Crystal & Space group & Method & Bulk modulus B [GPa] \\
\hline
Na$_{6}$MgZr$_{3}$Si$_{2}$O$_{8}$(PO$_{4}$)$_{4}$ & P1 & r2SCAN+rVV10 & 81 \\
Ag2HgGeS4 & Pna21 & r2SCAN meta-GGA & 57 \\